DFT results

Compound  Case  Theory  Remark  Result
isolated neutral Na–Cu atom pair  lowest state found, referenced to the free atoms  scalar-relativistic MP2  not checked against measurements; less sure, as one determinant describes the pair poorly  V(r = 1.1 Å) 30.38 eV
isolated neutral B–Ga atom pair  lowest state found, referenced to the free atoms  scalar-relativistic PBE0  not checked against measurements  V(r = 0.8 Å) 67.45 eV; V(r = 0.9 Å) 43.31 eV; V(r = 1 Å) 28.34 eV; V(r = 1.1 Å) 18.53 eV; V(r = 1.2 Å) 11.67 eV; V(r = 1.3 Å) 6.845 eV
isolated neutral Be–As atom pair  lowest state found, referenced to the free atoms  scalar-relativistic CCSD(T)  not checked against measurements  V(r = 0.35 Å) 774.1 eV; V(r = 0.4 Å) 567.1 eV; V(r = 0.45 Å) 419.4 eV; V(r = 0.5 Å) 310.7 eV; V(r = 0.6 Å) 174.8 eV; V(r = 0.7 Å) 103.9 eV
an isolated pair of neutral Ru and Ir atoms  lowest electronic state found, relative to the separate atoms  scalar-relativistic r2SCAN  not checked against measurements; lacks spin-orbit coupling, which matters here  V(r = 1.8 Å) -0.484 eV; V(r = 2 Å) -3.341 eV
isolated neutral K–Y atom pair  lowest state found, referenced to the free atoms  scalar-relativistic MP2  not checked against measurements  V(r = 0.4 Å) 2603.5 eV; V(r = 0.45 Å) 1846.5 eV; V(r = 0.5 Å) 1350.8 eV; V(r = 0.6 Å) 788.1 eV; V(r = 0.7 Å) 495.4 eV; V(r = 0.8 Å) 321.2 eV
isolated neutral Ni–I atom pair  lowest state found, referenced to the free atoms  scalar-relativistic LDA  not checked against measurements  V(r = 2.2 Å) -3.907 eV
isolated neutral N–Tl atom pair  lowest state found, referenced to the free atoms  scalar-relativistic CCSD(T)  not checked against measurements  V(r = 0.2 Å) 8914.8 eV; V(r = 0.25 Å) 5544.2 eV; V(r = 0.3 Å) 3611.5 eV; V(r = 0.35 Å) 2432.8 eV; V(r = 0.4 Å) 1702.5 eV; V(r = 0.45 Å) 1228.8 eV
an isolated pair of neutral Cl and Rh atoms  lowest electronic state found, relative to the separate atoms  scalar-relativistic Hartree-Fock  not checked against measurements  V(r = 1.2 Å) 43.36 eV; V(r = 1.3 Å) 27.82 eV; V(r = 1.4 Å) 17.75 eV; V(r = 1.5 Å) 11.06 eV; V(r = 1.6 Å) 6.551 eV; V(r = 1.8 Å) 1.409 eV
isolated neutral Ga–Bi atom pair  lowest state found, referenced to the free atoms  scalar-relativistic Hartree-Fock  not checked against measurements  V(r = 0.35 Å) 8928.8 eV; V(r = 0.4 Å) 6164.8 eV; V(r = 0.45 Å) 4369.1 eV; V(r = 0.5 Å) 3123.3 eV; V(r = 0.6 Å) 1657.3 eV; V(r = 0.7 Å) 949.2 eV
isolated neutral C–Bi atom pair  lowest state found, referenced to the free atoms  scalar-relativistic ωB97M-V  not checked against measurements; lacks spin-orbit coupling, which matters here  V(r = 0.8 Å) 170.0 eV; V(r = 0.9 Å) 106.5 eV; V(r = 1 Å) 67.48 eV; V(r = 1.1 Å) 42.43 eV; V(r = 1.2 Å) 25.93 eV; V(r = 1.3 Å) 14.97 eV
isolated neutral H–Cd atom pair  lowest state found, referenced to the free atoms  scalar-relativistic MP2  not checked against measurements  V(r = 1.2 Å) 2.476 eV; V(r = 1.3 Å) 1.112 eV; V(r = 1.4 Å) 0.284 eV; V(r = 1.5 Å) -0.186 eV
isolated neutral Zr–In atom pair  lowest state found, referenced to the free atoms  scalar-relativistic PBE0  not checked against measurements  V(r = 1.3 Å) 66.99 eV; V(r = 1.4 Å) 45.72 eV; V(r = 1.5 Å) 31.19 eV; V(r = 1.6 Å) 21.15 eV; V(r = 1.8 Å) 9.354 eV; V(r = 2 Å) 3.628 eV
isolated neutral H–P atom pair  lowest state found, referenced to the free atoms  scalar-relativistic CCSD(T)  not checked against measurements  V(r = 0.25 Å) 252.3 eV; V(r = 0.3 Å) 178.4 eV; V(r = 0.35 Å) 132.3 eV; V(r = 0.4 Å) 100.7 eV; V(r = 0.45 Å) 77.58 eV; V(r = 0.5 Å) 59.84 eV
isolated neutral He–S atom pair  lowest state found, referenced to the free atoms  scalar-relativistic Hartree-Fock  not checked against measurements  V(r = 0.05 Å) 6615.8 eV; V(r = 0.07 Å) 4240.9 eV; V(r = 0.1 Å) 2538.3 eV; V(r = 0.125 Å) 1789.5 eV; V(r = 0.15 Å) 1322.8 eV; V(r = 0.2 Å) 802.3 eV
isolated neutral Ne–Co atom pair  lowest state found, referenced to the free atoms  scalar-relativistic MP2  not checked against measurements  V(r = 1 Å) 42.76 eV; V(r = 1.1 Å) 26.73 eV; V(r = 1.2 Å) 16.93 eV; V(r = 1.3 Å) 10.60 eV; V(r = 1.4 Å) 6.435 eV; V(r = 1.5 Å) 4.204 eV
isolated neutral Ne–La atom pair  lowest state found, referenced to the free atoms  scalar-relativistic ωB97M-V  not checked against measurements  V(r = 0.2 Å) 9902.9 eV; V(r = 0.25 Å) 6091.1 eV; V(r = 0.3 Å) 4038.1 eV; V(r = 0.35 Å) 2798.1 eV; V(r = 0.4 Å) 1974.1 eV; V(r = 0.45 Å) 1422.4 eV